Calculated properties

Calculations on PtCuFe₂ in P4/mmm with DFT-PBEsol (remark: doubtful: the cell and its end members may not have kept one structure) yield an excess enthalpy over a mechanical mixture of Pm3̄m Fe₃Pt and Pm3̄m Cu₃Pt of 4.996 meV atom⁻¹.